First-principles data

compound, space group, experiment, functional, remark, enthalpy of formation [eV atom⁻¹]
NbMoCo6, P-6m2, -, DFT-r2SCAN, -, 0.06
LaCuSi, P63/mmc, -, DFT-PBEsol, -, -0.62
AgInTe2 (silver indium telluride), "I-42d, No. 122", formation enthalpy = -123 kJ/mol, DFT (LDA), -, -0.19
LiGaGe, F-43m, -, vdW-DF-cx, -, -0.29
Nb2VB6, "R-3m, No. 166", -, PET-OMAD-S (machine-learned potential), -, -0.76
Ru2CuAl, I-4m2, -, AM05, -, -0.07
TaVC2, "P-6m2, No. 187", -, MS2, doubtful: it includes the strain energy of another functional's geometry, -0.28
ZrTaC2, "P4/mmm, No. 123", -, MACE-MPA-0 (machine-learned potential), -, -0.78
Ga3NP2, "Imm2, No. 44", -, PET-OMat-S (machine-learned potential), -, -0.33
CdIrSi3, "I4mm, No. 107", -, PET-MAD-S 1.6 (machine-learned potential), -, -0.13
Mg4Ag3AuSb4, "P-43m, No. 215", -, DFT-PBEsol, -, -0.30
ordered ZnTe0.25Se0.75, "P-43m, No. 215", -, DFT-PBEsol, -, -0.58
RuNiSi2, P4/mmm, -, PET-OMat-S (machine-learned potential), -, -0.43
TlSbTe2 (thallium antimony telluride), "R-3m, No. 166", -, PET-OMAD-S (machine-learned potential), -, -0.20
Ca3Tl2Cd, "P-3m1, No. 164", -, optB88-vdW, -, -0.48
VFeSb, F-43m, -, DFT-PBEsol, -, -0.27
B3N2P, "Imm2, No. 44", -, DFT-PBEsol, -, -0.63
ordered Zr0.5Hf0.5C, "P4/mmm, No. 123", -, DFT-PBEsol, -, -0.98
TaSi2C3, "P3m1, No. 156", -, DFT-r2SCAN, -, -0.10
TaMoN2, "P-6m2, No. 187", -, DFT (LDA), -, -1.12
PtCu, "P6_3/mmc, No. 194", -, DFT-PBEsol, -, 0.37
B2 MgSc, "Pm-3m, No. 221", -, DFT-PBE, -, -0.04
AgGaSn, "R3m, No. 160", -, DFT-r2SCAN, -, 0.19
TaTiC2, "P-4m2, No. 115", -, DFT-r2SCAN, -, -0.36